At the rev-vdW-DF2 level, the reaction Ru(chd)(CO)3* + O* → Ru(chd)(CO)2* + CO2* on Ru(0001) precovered with 7.5 O per nm² (1.59 nm² cell, chd: 1,3-cyclohexadiene) (remark: the barrier may be too low, as DFT didn't follow the whole path; DFT didn't follow the whole path) shows a Ru-C bond length in the transition state (breaking bond) of 2.99 angstrom, a r(C···O) of the newly forming bond in the transition structure of 1.70 angstrom, a magnitude of the TS imaginary frequency with the slab atoms held fixed of 512 cm-1, a net Bader charge of the adsorbate at the transition state of -1.21 e and a zero-point energy contribution to the forward activation barrier of -0.04 eV.